First-principles data

Compound	Space group	Case	Functional	Remark	Surface energy [J/m²]
Li2BrI	Cm	(010) surface, 6.5 Å film	r2SCAN+D3(BJ)-ATM	doubtful: it includes the strain energy of another functional's geometry	0.24
Al₂NiSc	Cmcm	(0 0 1) surface, 16.6 Å film	SevenNet-0 (machine-learned potential)	-	1.52
BaCuSn	P4/nmm	(100) surface, 4.7 Å film	LDA	doubtful: it includes the strain energy of another functional's geometry	0.86
PdGdSb	P6₃mc	(101̄0) surface, 15.8 Å film	r2SCAN	-	1.24
Pt₃Fe₂Mo	P4/mmm	(1 1 0) surface, 5.7 Å film	PET-OMat-S (machine-learned potential)	-	2.39
PdV₄	Fmmm	(0 1 0) surface, 6.4 Å film	HSE06	doubtful: it includes the strain energy of another functional's geometry	2.41
Ni₂Zr₂Sc	P4/mbm	(1 0 0) surface, 7.3 Å film	HSE12s	doubtful: it includes the strain energy of another functional's geometry	1.67
Fe2Co2Pd	I4/mmm	(110) surface, 7.9 Å film	PET-OMat-S (machine-learned potential)	-	2.02
In₂MgPo₄	I4̄2m	(1 0 1) surface, 5.7 Å film	LDA	doubtful: it includes the strain energy of another functional's geometry	0.30
CoRuMgSi	F4̄3m	(1 1 0) surface, 8.2 Å film	r2SCAN	-	1.91
Ga₉Ag₂Mg₃	C2/m	(1 0 0) surface, 12.0 Å film	PBEsol	-	0.81
CsAuTeSe2	C2/c	(001) surface, 14.5 Å film	r2SCAN+D4	doubtful: it includes the strain energy of another functional's geometry	0.16
ZnRh₂Ba	R3m	(112̄0) surface, 10.9 Å film	PET-OMat-S (machine-learned potential)	-	1.00
Cu2Al	Cmcm	(001) surface, 10.6 Å film	LDA	doubtful: it includes the strain energy of another functional's geometry	1.49
AlCu₃Ni	R3m	(112̄0) surface, 5.2 Å film	EAM (force field)	-	1.62
Cu₂Mg	P6₃/mmc	(101̄0) surface, 8.5 Å film	HSE06	doubtful: it includes the strain energy of another functional's geometry	1.18
La₃B₄	Immm	(1 0 0) surface, 4.8 Å film	PET-OMAD-S (machine-learned potential)	-	1.33
BeZn4Se3Te2	Imm2	(100) surface, 8.1 Å film	LDA	doubtful: it includes the strain energy of another functional's geometry	0.45
Au₃Ge₂	P1̄	(0 1 0) surface, 21.0 Å film	HSE06	doubtful: it includes the strain energy of another functional's geometry	0.55
ZnCdBeTe₃	P3m1	(112̄0) surface, 6.4 Å film	WC	doubtful: it includes the strain energy of another functional's geometry	0.30
CeKSe₄	P4/nbm	(1 0 0) surface, 6.3 Å film	PBEsol+SOC	-	0.55
Co₂RhMo	P3m1	(112̄0) surface, 6.6 Å film	PBEsol	-	2.75
AlMo₄Nb₅	P4/mmm	(1 1 0) surface, 9.1 Å film	r2SCAN	-	2.52
nickel(II) tungstate (NiWO₄)	P2₁/c	(0 0 1) surface, 10.0 Å film	CHGNet 0.3.0 (machine-learned potential)	-	0.71
Nb₅Ta₆	C2/m	(0 0 1) surface, 18.5 Å film	PET-OMAD-S (machine-learned potential)	-	2.63
GdSeO₃Cl	Pnma	(0 1 0) surface, 7.0 Å film	MACE-MPA-0 (machine-learned potential)	-	0.35
VCo	P6₃/mmc	(101̄0) surface, 8.1 Å film	MEAM (force field)	-	2.42
Na₂RbSbO₄	I4̄2m	(1 0 0) surface, 14.9 Å film	MS-PBEl	doubtful: it includes the strain energy of another functional's geometry	0.43
AlZn₂Ca₄	R3̄m	(101̄1) surface, 8.7 Å film	PBEsol	-	0.57
Pd₂YSi	Pnma	(1 0 0) surface, 7.3 Å film	HSE06	doubtful: it includes the strain energy of another functional's geometry	1.74
Cu₂CaSi	R3̄m	(112̄0) surface, 4.1 Å film	MS0	doubtful: it includes the strain energy of another functional's geometry	1.12
NiZr₂Si₂	C2/m	(0 1 0) surface, 3.9 Å film	LDA	doubtful: it includes the strain energy of another functional's geometry	2.55